Computed values

formula  system  theory  remark  C_Q (e²qQ/h) of ¹⁷O [MHz]
low-density non-crystalline InGaZnO4 (mass density 5.24 g/cm³)  O atom (bonded to 2 In, 1 Ga and 1 Zn at 1.86 to 2.19 Å), undefected host, quenched structure no. 5  r²SCAN with semicore states  such values missed their lab check; a learned potential made the glass  3.15